First-principles data

Calculations on copper-site gold (AuCu) (5-fold site) in orthorhombic Cu<sub>3</sub>MgSr<sub>2</sub>As<sub>4</sub> (space group C222, No. 21) (1 in 9) with r2SCAN yield an average DOS within approximately ±0.4 eV of the Fermi level of 0.140 states/eV per atom.

With r2SCAN, we obtain for tin-site antimony (SbSn) in monoclinic GeSi<sub>3</sub>C<sub>3</sub>Sn (space group Pm, No. 6) (1 in 4) an average DOS within approximately ±0.4 eV of the Fermi level of 0.078 states/eV per atom.

Calculations on copper-site cobalt (CoCu) in hexagonal Cu<sub>2</sub>Ni<sub>3</sub>Y (space group P6/mmm, No. 191) (1 in 12) with PBEsol yield an average DOS within approximately ±0.4 eV of the Fermi level of 0.833 states/eV per atom, a spin polarization near E<sub>F</sub> of -9.33 % and a largest atomic spin magnetic moment of 0.962 Bohr magnetons.

With r2SCAN, we obtain for monoclinic Ni<sub>9</sub>Y<sub>2</sub>La (space group C2/m, No. 12) an average DOS within approximately ±0.4 eV of the Fermi level of 0.950 states/eV per atom.